Simulation summary

With r2SCAN+rVV10, we obtain for a surface Mo atom (bonded to 10 Mo, and to F of the adsorbate; level with the adsorbate-free surface's top heavy atom; one of 2 alike) beside reacted HF (split into F (on Mo) and H (on Mo)) on clean Mo(110) surface (surface coverage 0.89 nm⁻²) (remark: other products may be lower) a length of the shortest molybdenum–molybdenum bond of 2.62 Å, a max. Mo-Mo bond distance of 3.15 Å and a distance from surface Mo to the bonded F atom of the adsorbate of 2.30 Å.